DFT results

We ran LAK on r2SCAN geometries on an O atom (neighbours Ga at 1.83 Å (which has 4 O), Ga at 1.91 Å (5 O), Ga at 2.05 Å (5 O); 2.73 Å from the defect) at an O vacancy holding one H (charge 0; as H on metal; the missing O was bonded to 4 Ga; nearest metals Ga at 1.7 Å, Ga at 2.2 Å, Ga at 2.2 Å, Ga at 2.3 Å and Ga at 3.4 Å) in amorphous Ga2O3 (remark: not checked against measurements; a learned potential made the glass; this form is never the stable one in HSE06) and found that its Fermi contact coupling A_iso of ¹⁷O is -103 MHz, its smallest-magnitude principal component of the oxygen-17 hyperfine interaction is -94.0 MHz, its ¹⁷O hyperfine principal value (intermediate in magnitude) is -94.0 MHz and its ¹⁷O hyperfine tensor eigenvalue of greatest magnitude is -121 MHz.
We ran LAK on r2SCAN geometries on an O atom (neighbours Ga at 1.92 Å (which has 4 O), Zn at 1.98 Å (4 O), In at 2.13 Å (5 O), Ga at 2.17 Å (5 O); 2.05 Å from the defect) at an O vacancy with one H 3.4 Å away (charge 0; as H on metal; the missing O was bonded to 2 In and 2 Ga; the metals nearest to the vacant site are In at 2.2 Å, In at 2.3 Å, Zn at 2.4 Å, In at 2.7 Å and Ga at 3.2 Å) in amorphous indium gallium zinc oxide with an atomic ratio of In:Ga:Zn = 2:3:1 (remark: not checked against measurements; a learned potential made the glass; this form is never the stable one in HSE06) and found that its Fermi contact coupling A_iso of ¹⁷O is -51.9 MHz, its smallest-magnitude principal component of the oxygen-17 hyperfine interaction is -45.1 MHz, its ¹⁷O hyperfine principal value (intermediate in magnitude) is -45.4 MHz and its ¹⁷O hyperfine tensor eigenvalue of greatest magnitude is -65.2 MHz.